First-principles data

Q: What does DFT-r2SCAN give for ScTi6Ge4 (R-3m)?
A: The magnetisation is 0.37 T and the spin polarisation at Fermi level is -32 %.

Q: What does r²SCAN+rVV10 give for RuICl2 (No. 63)?
A: The magnetisation is 0.029 T and the spin polarisation at Fermi level is -39 %.

Task: estimate the DFT-r2SCAN result for Ba6Zn2P (P21/c).
Answer: magnetisation 0.020 T and spin polarisation at Fermi level -1 %

Q: What does DFT-r2SCAN give for MnPt2Au (No. 123)?
A: The magnetisation is 0.84 T and the spin polarisation at Fermi level is 3 %.

Task: estimate the DFT-r2SCAN result for Ra2Cu(OH)6 (No. 14).
Answer: magnetisation 0.067 T

Task: estimate the r²SCAN+U result for GdBi3Cr4O12 (No. 6).
Answer: magnetisation 0.35 T

Task: estimate the r²SCAN+rVV10 result for TlPb2NpBr8 (No. 10).
Answer: magnetisation 0.11 T

Task: estimate the DFT-r2SCAN result for Fe3CoP2 (Pmc21).
Answer: magnetisation 0.90 T and spin polarisation at Fermi level -26 %